## SrLa2P in Cm, #8
DFT-PBEsol results
density of states within about 0.4 eV of the Fermi level: 1.288 states/eV per atom

## Ag3Te2 in P2, #3, Au substitutional on Ag (10-fold site), substitution level 1/18
r2SCAN+rVV10 results
density of states within about 0.4 eV of the Fermi level: 0.468 states/eV per atom